MnFe8 (I4/mmm) by PET-OMat-S (machine-learned potential) → elastic stiffness c44 104.1 GPa, Hill-averaged Poisson ratio 0.266, polycrystalline longitudinal sound velocity 5.602 km/s, aggregate shear-wave velocity V$_{S}$ 3.163 km/s, θ$_{D}$ from elastic constants 466.4 K
Ga$_{2}$VNb$_{3}$C$_{2}$ (#156) by MACE-MPA-0 (machine-learned potential) → elastic stiffness c44 107.1 GPa, Hill-averaged Poisson ratio 0.283, polycrystalline longitudinal sound velocity 6.188 km/s, aggregate shear-wave velocity V$_{S}$ 3.401 km/s, θ$_{D}$ from elastic constants 468.0 K